First-principles data

Calculations on RuPt3 (P4/mmm) with r2SCAN+SOC yield a volume of 14.8 Å³/atom.

With LDA, we obtain for Ca4GeTe3S2 (P1) a volume of 26.3 Å³/atom.